crystal  case  theory  remark  energy relative to AbC AcA stacking [meV per unit cell]  vdW gap d_vdW (atomic plane to atomic plane) [angstrom]
antiparallel bilayer of H-WTe2 on HfS2 midway between AbC AcA and AbC BaB stacking  stacking sequence read from the bottom up, capital letters denote anions, lattice-matched by strain  optB86b-vdW  not checked against measurements; rough, as the gap is nearly or fully closed; sensitive to the choice of valence shells  29.78  3.330